{"formula": "monoclinic PtSnS4", "sg": "No. 10", "case": "two-dimensional (2D) nanosheet, 3 layers", "xc": "HSE06@PBE", "electron affinity (EA) [eV]": 4.69}
{"formula": "monoclinic silica (SiO2)", "sg": "No. 5", "case": "nitrogen on the oxygen site (N_O) (site 5 of 5), 4.17% N", "xc": "SCAN", "cell spin magnetic moment [μB]": 1, "maximum local spin moment [μB]": 0.594}
{"formula": "monoclinic barium pernitride (BaN2)", "sg": "No. 15", "case": "selenium on the nitrogen site (Se_N), 1 in 16", "xc": "LDA", "electronic DOS in a window of about ±0.4 eV centered on the Fermi energy [states/eV per atom]": 0.528}
{"formula": "TiCrC2", "sg": "R-3m", "case": "neutral Ti vacancy, 28-atom cell, from the pure elements", "xc": "PET-OMat-S (machine-learned potential)", "formation energy E_f [eV]": 5.10}
{"formula": "monoclinic ZnMgO2", "sg": "No. 12", "case": "(010) surface, 7.5 Å film", "xc": "PBEsol", "γ_surf [J m⁻²]": 1.94}
{"formula": "tetragonal NiCo2Si6", "sg": "No. 139", "case": "(100) surface, 5.6 Å film", "xc": "r2SCAN", "average nearest-neighbor distance [angstrom]": 2.282, "film thickness measured between the outermost atomic centers [angstrom]": 3.757, "minimum nearest-neighbour distance [angstrom]": 2.267}
{"formula": "Sc2Se2Te", "sg": "R-3m", "case": "sheet, 1 layer", "xc": "PET-OMat-S (machine-learned potential)", "remark": "doubtful: it includes the strain energy of another functional's geometry", "enthalpy of formation [eV atom⁻¹]": -1.49}
{"formula": "fluorite-type CoSi2", "sg": "Fm-3m", "case": "(110) surface, 9.5 Å film", "xc": "PBE", "calculated energy gap [eV]": 0.00}